DFT results

r2SCAN gives Ca3Y3AgS8 (R-3m) a mean phonon frequency (Ag) of 24 cm-1, a mean phonon frequency (Ca) of 176 cm-1, a mean phonon frequency (Y) of 144 cm-1 and a mean phonon frequency (S) of 213 cm-1. r2SCAN predicts that Ag₂CdSiS₄ (I4̄2m) (remark: signs depend on the cell's orientation) has a piezoelectric stress coefficient (e14) of -0.33 C/m² and a piezoelectric stress coefficient (e36) of -0.27 C/m². r2SCAN + spin-orbit coupling gives conduction electrons in tricalcium dinitride (Ca₃N₂) (C2/m) a Seebeck coefficient at 900 K (doping 1e+18 per cm³) of -513 μV/K, a Seebeck coefficient at 900 K (doping 1e+19 per cm³) of -319 μV/K, a Seebeck coefficient at 900 K (doping 1e+20 per cm³) of -158 μV/K and a Seebeck coefficient at 900 K (doping 1e+21 per cm³) of -94 μV/K. r2SCAN predicts that VAu₂ (Immm) has a vibrational free energy (50 K) of 23 meV/atom, a vibrational free energy (100 K) of 18 meV/atom, a vibrational free energy (200 K) of -7 meV/atom, a vibrational free energy (298 K) of -43 meV/atom, a vibrational free energy (600 K) of -198 meV/atom and a vibrational free energy (1000 K) of -463 meV/atom. r2SCAN gives LaBiO₃ (R3̄) (at 300 K) a frequency below which heat is carried in 100 nm grains (50%) of 48 cm-1 and a frequency below which heat is carried in 100 nm grains (90%) of 289 cm-1. HSE06 + spin-orbit coupling predicts that conduction electrons in Li₂BaMg(PO₄)₂ (P3̄) has a Seebeck coefficient at 900 K (doping 1e+18 per cm³) of -631 μV/K, a Seebeck coefficient at 900 K (doping 1e+19 per cm³) of -436 μV/K, a Seebeck coefficient at 900 K (doping 1e+20 per cm³) of -262 μV/K and a Seebeck coefficient at 900 K (doping 1e+21 per cm³) of -140 μV/K. r2SCAN gives austinite (calcium zinc arsenate hydroxide) (remark: signs depend on the cell's orientation) an electrons' part of the Pockels coefficient (r41) of 0.13 pm/V, an electrons' part of the Pockels coefficient (r52) of 0.13 pm/V and an electrons' part of the Pockels coefficient (r63) of 0.13 pm/V. HSE06 + spin-orbit coupling predicts that BiAsTeSe2 (R3m) has a undoped Seebeck coefficient (300 K) of -219 μV/K, a undoped Seebeck coefficient (600 K) of -105 μV/K and a undoped Seebeck coefficient (900 K) of -66 μV/K.